Q: What does isotropic Eliashberg theory in PBEsol give for orthorhombic Sr$_2$Rh$_2$Ir$_3$B$_4$ (space group F222, #22)?
A: The isotropic Migdal–Eliashberg critical temperature is 6.3 K.

Task: estimate the isotropic Eliashberg theory in PBEsol result for Li2RhGa (space group F-43m).
Answer: isotropic Migdal–Eliashberg critical temperature 0.0 K

Q: What does isotropic Eliashberg theory in PBEsol give for 1T-PdSe$_2$?
A: The isotropic Migdal–Eliashberg critical temperature is 0.3 K.

Task: estimate the isotropic Eliashberg theory in PBEsol result for cubic LiPtGa$_2$ (space group Fm-3m, #225).
Answer: isotropic Migdal–Eliashberg critical temperature 0.4 K

Q: What does isotropic Eliashberg theory in PBEsol give for TiMo (space group Pm-3m)?
A: The isotropic Migdal–Eliashberg critical temperature is 21.1 K.
Experiment gives Ti0.5Mo0.5 (alloy, β, Im-3m) a superconducting temperature of 1.8 K (polycrystal, quenched from 1100 °C, magnetic).

Q: What does isotropic Eliashberg theory in PBEsol give for rhombohedral Ti$_2$B$_2$N (space group R-3m, #166)?
A: The isotropic Migdal–Eliashberg critical temperature is 6.4 K.

Q: What does isotropic Eliashberg theory in PBEsol give for tetragonal MgHfBi (space group I4/mmm, #139)?
A: The isotropic Migdal–Eliashberg critical temperature is 0.0 K.

Task: estimate the isotropic Eliashberg theory in PBEsol result for rhombohedral Li$_2$CuAl (space group R-3m, #166).
Answer: isotropic Migdal–Eliashberg critical temperature 0.0 K

Q: What does isotropic Eliashberg theory in PBEsol give for tetragonal SrGeN (space group P4/nmm, #129)?
A: The isotropic Migdal–Eliashberg critical temperature is 2.0 K.

Q: What does isotropic Eliashberg theory in PBEsol give for cubic PbPdTe (space group P2$_1$3, #198)?
A: The isotropic Migdal–Eliashberg critical temperature is 0.0 K.

Q: What does isotropic Eliashberg theory in r²SCAN give for rock-salt NbC?
A: The isotropic Migdal–Eliashberg critical temperature is 16.3 K.
In experiments on it, the superconducting temperature is 10.1 K (NaCl type).

Q: What does isotropic Eliashberg theory in PBEsol give for hexagonal YIrP (space group P6$_3$/mmc, #194)?
A: The isotropic Migdal–Eliashberg critical temperature is 7.1 K.

Q: What does isotropic Eliashberg theory in PBEsol give for rhombohedral La$_2$Rh$_3$Zn (space group R-3m, #166)?
A: The isotropic Migdal–Eliashberg critical temperature is 1.2 K.

Task: estimate the isotropic Eliashberg theory in PBEsol result for cubic PdAsSe (space group P2$_1$3, #198).
Answer: isotropic Migdal–Eliashberg critical temperature 0.9 K

Task: estimate the isotropic Eliashberg theory in PBEsol result for cubic NaAg$_2$ (space group Fd-3m, #227).
Answer: isotropic Migdal–Eliashberg critical temperature 0.0 K

Task: estimate the isotropic Eliashberg theory in PBEsol result for YAg2In (space group Fm-3m).
Answer: isotropic Migdal–Eliashberg critical temperature 0.1 K

Task: estimate the isotropic Eliashberg theory in PBEsol result for Ta2Be (space group I4/mcm).
Answer: isotropic Migdal–Eliashberg critical temperature 2.3 K

Q: What does isotropic Eliashberg theory in PBEsol give for tetragonal Tl$_3$Cu$_2$Se$_3$ (space group P4mm, #99)?
A: The isotropic Migdal–Eliashberg critical temperature is 0.0 K.

Task: estimate the isotropic Eliashberg theory in PBEsol result for Ba2AgS2Br2 (space group I4/mmm).
Answer: isotropic Migdal–Eliashberg critical temperature 0.0 K

Task: estimate the isotropic Eliashberg theory in PBEsol result for hexagonal Hf$_2$S (space group P6$_3$/mmc, #194).
Answer: isotropic Migdal–Eliashberg critical temperature 0.0 K

Q: What does isotropic Eliashberg theory in PBEsol give for tetragonal CaSi$_2$?
A: The isotropic Migdal–Eliashberg critical temperature is 0.5 K.
Experiment gives it a superconducting temperature of 1.58 K (α-ThSi2 type, phase made at high pressure).

Task: estimate the isotropic Eliashberg theory in PBEsol result for TiNb2B2 (space group P4/mbm).
Answer: isotropic Migdal–Eliashberg critical temperature 0.5 K

Task: estimate the isotropic Eliashberg theory in PBEsol result for cubic LuZrRh$_2$ (space group Fm-3m, #225).
Answer: isotropic Migdal–Eliashberg critical temperature 2.4 K

Task: estimate the isotropic Eliashberg theory in r²SCAN result for Hf3Ru2Pd (space group P-3m1).
Answer: isotropic Migdal–Eliashberg critical temperature 0.8 K